At the rev-vdW-DF2//r2SCAN+rVV10 level, an inhibitor layer of aniline (bound by aniline + OH* → C6H6N* + H2O) on OH-terminated amorphous HfO2 (6.7 OH nm⁻²) (1.19 nm² supercell) (remark: r2SCAN+rVV10 missed its lab check on layers' densities and losses; one patch of a glass that a learned potential made) shows a reaction energy per added molecule (from 0 to 0.8 per nm²) of 0.34 eV, a reaction energy per added molecule (from 0.8 to 1.7 per nm²) of 0.30 eV, a reaction energy per added molecule (from 1.7 to 2.5 per nm²) of 0.36 eV and a reaction energy per added molecule (from 2.5 to 3.3 per nm²) of 0.30 eV. At the r2SCAN+rVV10 on rev-vdW-DF2 geometries level, an ordered monolayer of the phosphonic acid C18H39O3P (R-PO(OH)2 → RPO3H* + ½ H2, R = octadecyl) on clean Cu(111) single-crystal surface (remark: not checked against measurements; a small difference, which magnifies errors) shows a reaction energy per added molecule (on going from 3.64 to 4.55 per nm², negative if favourable) of -2.8 eV and a reaction energy per added molecule (on going from 4.55 to 5.21 per nm², negative if favourable) of -3.7 eV. At the optB88-vdW//r2SCAN+rVV10 level, an inhibitor layer of 1,2,4-triazole (bound by triazole + OH* → C2H2N3* + H2O) on amorphous SiO2 with 4.1 OH per nm² (1.45 nm² cell) (remark: r2SCAN+rVV10 missed its lab check on layers' densities and losses; one patch of a glass that a learned potential made; the slab has a lower form; this layer may not form) shows a reaction energy per added molecule (from 0 to 0.7 per nm²) of -0.01 eV, a reaction energy per added molecule (from 0.7 to 1.4 per nm²) of 0.56 eV, a reaction energy per added molecule (from 1.4 to 2.1 per nm²) of 0.22 eV and a reaction energy per added molecule (from 2.1 to 2.8 per nm²) of 0.56 eV. According to r2SCAN+rVV10, an inhibitor layer of (dimethylamino)trimethylsilane (bound by SiMe3(NMe2) + H* → SiC3H9* + C2H7N) on OH-terminated amorphous Al2O3 (7.2 OH nm⁻²) (1.11 nm² supercell) (remark: this method missed its lab check on layers' densities and losses; one patch of a glass that a learned potential made; the slab has a lower form) has a reaction energy per added molecule (from 0 to 0.9 per nm²) of -1.11 eV, a reaction energy per added molecule (from 0.9 to 1.8 per nm²) of -1.12 eV, a reaction energy per added molecule (from 1.8 to 2.7 per nm²) of -0.96 eV and a reaction energy per added molecule (from 2.7 to 3.6 per nm²) of -0.32 eV. According to rev-vdW-DF2//r2SCAN+rVV10, an inhibitor layer of butylphosphonic acid (bound by BuPO3H2 → PC4H10O3* + ½ H2) on clean (0001) facet of Co (1.47 nm² supercell) (remark: r2SCAN+rVV10 missed its lab check on layers' densities and losses) has a reaction energy per added molecule (from 0 to 0.7 per nm²) of -1.34 eV, a reaction energy per added molecule (from 0.7 to 1.4 per nm²) of -2.00 eV, a reaction energy per added molecule (from 1.4 to 2 per nm²) of -2.35 eV, a reaction energy per added molecule (from 2 to 2.7 per nm²) of -1.79 eV, a reaction energy per added molecule (from 2.7 to 3.4 per nm²) of -1.45 eV and a reaction energy per added molecule (from 3.4 to 4.1 per nm²) of -1.47 eV. According to optB88-vdW on rev-vdW-DF2 geometries, an ordered monolayer of the thiol C6H6S (R-SH → RS* + ½ H2, R = phenyl) on bare TiN(100) surface (remark: not checked against measurements; a small difference, which magnifies errors) has a reaction energy per added molecule (on going from 3.20 to 3.74 per nm², negative if favourable) of -1.3 eV and a reaction energy per added molecule (on going from 3.74 to 4.48 per nm², negative if favourable) of -0.6 eV. At the r2SCAN+rVV10 on rev-vdW-DF2 geometries level, an ordered monolayer of the alkyne C20H38 (R-C≡CH → RCC* + ½ H2, R = octadecyl) on clean W(110) single-crystal surface (remark: not checked against measurements; a small difference, which magnifies errors) shows a reaction energy per added molecule (on going from 3.54 to 4.04 per nm², negative if favourable) of -3.8 eV and a reaction energy per added molecule (on going from 4.04 to 4.72 per nm², negative if favourable) of -6.0 eV. At the r2SCAN+rVV10 level, an inhibitor layer of bis(dimethylamino)dimethylsilane (bound by SiMe2(NMe2)2 → SiC6H17N2* + ½ H2) on bare Mo(110) (1.54 nm² cell) (remark: this method missed its lab check on layers' densities and losses; the full layer is bonded otherwise than a lone molecule) shows a reaction energy per added molecule (from 1.3 to 2 per nm²) of -0.76 eV. According to r2SCAN+rVV10, an inhibitor layer of 3-hexyne (bound by hexyne → C6H9* + ½ H2) on clean (0001) facet of Ru (1.57 nm² supercell) (remark: this method missed its lab check on layers' densities and losses) has a reaction energy per added molecule (from 0 to 0.6 per nm²) of -3.16 eV, a reaction energy per added molecule (from 0.6 to 1.3 per nm²) of -3.08 eV, a reaction energy per added molecule (from 1.3 to 1.9 per nm²) of -3.03 eV, a reaction energy per added molecule (from 1.9 to 2.5 per nm²) of -2.86 eV, a reaction energy per added molecule (from 2.5 to 3.2 per nm²) of -1.37 eV and a reaction energy per added molecule (from 3.2 to 3.8 per nm²) of -0.76 eV. According to r2SCAN+rVV10, an inhibitor layer of bis(dimethylamino)dimethylsilane (bound by SiMe2(NMe2)2 + H* → SiC4H12N* + C2H7N) on OH-terminated amorphous Ta2O5 (4.7 OH nm⁻²) (1.27 nm² supercell) (remark: this method missed its lab check on layers' densities and losses; one patch of a glass that a learned potential made; the slab has a lower form) has a reaction energy per added molecule (from 0 to 0.8 per nm²) of -1.68 eV, a reaction energy per added molecule (from 0.8 to 1.6 per nm²) of -1.56 eV, a reaction energy per added molecule (from 1.6 to 2.4 per nm²) of -0.95 eV, a reaction energy per added molecule (from 2.4 to 3.1 per nm²) of -0.80 eV and a reaction energy per added molecule (from 3.1 to 3.9 per nm²) of 0.53 eV. At the optB88-vdW on rev-vdW-DF2 geometries level, an ordered monolayer of the carboxylic acid C13H26O2 (R-COOH → RCOO* + H*, R = dodecyl, H* on a surface anion) on pristine m-ZrO2(-111) (remark: not checked against measurements; a small difference, which magnifies errors) shows a reaction energy per added molecule (on going from 2.25 to 4.51 per nm², negative if favourable) of -3.0 eV.